Sn incorporated on the Si sublattice (Sn_{Si}) in 3C-silicon carbide (electrically neutral) was studied in r2SCAN, where its nearest-neighbor Sn–C distance (4 C atoms) equals 2.09 Å and its k_stretch(Sn–C) for the 4 nearest C atoms equals 12.3 eV/Å².